We ran DFT-LDA on 6H-carborundum (P6₃mc) (started as P63mc (form 2)) and found that its energy relative to the R3m structure is -0.78 meV/atom.